Pt3SSe5 (space group R3, rhombohedral), Bi-for-Se substitution (BiSe) (site 2 of 3), Bi doping level: 20% by PBE+D3(BJ) => density of states within about 0.4 eV of the Fermi energy 0.294 states/eV per atom
Sn2S2SeTe (space group P3m1, trigonal), neutral Te vacancy (VTe), simulation box of 24 atoms by vdW-DF-C09 => density of states within about 0.4 eV of the Fermi energy 0.308 states/eV per atom